Compound	Space group	Functional	Magnetization M [μB/atom]
CsW3S7	C2	r2SCAN+rVV10	0.00